| formula | space group | functional | remark | electron band mass [m_0] |
|---|---|---|---|---|
| PbZnS<sub>2</sub> | No. 31 | PBEsol | - | 0.41 |
| sodium hydrogen selenide | No. 11 | r²SCAN+D3(BJ) | - | 0.31 |
| MgPdO<sub>3</sub> | No. 182 | r2SCAN | doubtful | 1.50 |
| Zn6HfO8 | Fm-3m | r2SCAN | - | 0.24 |